Calculated properties

* trigonal SrCeNi<sub>2</sub>P<sub>2</sub> (P-3m1): DFT (r2SCAN) net magnetization 0.09 μB/atom
* monoclinic HfZn<sub>2</sub>Ga<sub>5</sub> (C2/m): DFT (r2SCAN) imaginary dielectric function ε<sub>2</sub> (interband only) at 0.5 eV 55, imaginary dielectric function ε<sub>2</sub> (interband only) at 0.75 eV 51, imaginary dielectric function ε<sub>2</sub> (interband only) at 1 eV 44, imaginary dielectric function ε<sub>2</sub> (interband only) at 1.25 eV 47, imaginary dielectric function ε<sub>2</sub> (interband only) at 1.5 eV 49, imaginary dielectric function ε<sub>2</sub> (interband only) at 2 eV 37
* hexagonal TiV<sub>2</sub> (P6<sub>3</sub>/mmc): DFT (r2SCAN) bare conduction-electron plasma energy E<sub>p</sub> 2.62 eV, smallest principal Drude plasma energy ħω_p 2.19 eV, lowest plasmon energy ħω_pl 10.28 eV, Q<sub>LSP</sub> (−ε′/ε″) at 633 nm 0.11, fraction of incident sunlight absorbed by an opaque specimen 37 %, luminous transmittance of a 10 nm thick film 14 %
* orthorhombic YbNiGa<sub>2</sub> (Cmcm): DFT (r2SCAN) bandwidth of hyperbolic dispersion 0.00 eV, average imaginary part of the interband relative permittivity (800–2500 nm) 39
* monoclinic Ba<sub>4</sub>FeNbO<sub>8</sub> (P2<sub>1</sub>/c): r2SCAN+U spontaneous magnetization 0.12 T
* orthorhombic ordered Hf<sub>0.5</sub>Ti<sub>0.5</sub>Fe (Cmcm): DFT (r2SCAN) Fermi-level DOS including spin-orbit effects 0.18 per eV per atom, cohesive energy E<sub>c</sub> including the spin-orbit interaction 5.12 eV/atom
* rhombohedral KU(BO<sub>3</sub>)<sub>2</sub> (R-3): r2SCAN+U shifted to the HSE06 gap direct absorption edge (α = 1 μm⁻¹) 5.05 eV, calculated blueshift of the absorption onset from the bandgap 1.20 eV, direct absorption edge (α = 10 μm⁻¹) 5.18 eV, direct absorption coefficient at 589 nm 0.00 per μm, maximum theoretical PV efficiency for a 0.5-micrometer-thick absorber (direct absorption only) 0.0 %
* Zr2Mn3Ga (R-3m): DFT (r2SCAN) maximum sphere-projected spin moment 3.46 Bohr magnetons
* monoclinic Cu<sub>2</sub>ZnSiTeSe<sub>3</sub> (Cm): DFT (r2SCAN) elastic modulus c<sub>11</sub> 117 GPa, elastic modulus c<sub>12</sub> 32.5 GPa, elastic modulus c<sub>13</sub> 54.3 GPa, elastic modulus c<sub>22</sub> 110 GPa, elastic modulus c<sub>23</sub> 54.6 GPa, elastic modulus c<sub>33</sub> 91.9 GPa
* MnTiO4 (I-4m2): r2SCAN+U magnetic moment at the Mn site 2.63 Bohr magnetons
* GaSbS3 (Pnma): hybrid DFT (HSE06) calculated band gap 2.16 eV
* rhombohedral RhPdPt<sub>2</sub> (R-3m): DFT (r2SCAN) imaginary dielectric function ε<sub>2</sub> (interband only) at 3 eV 12, imaginary dielectric function ε<sub>2</sub> (interband only) at 5 eV 4.4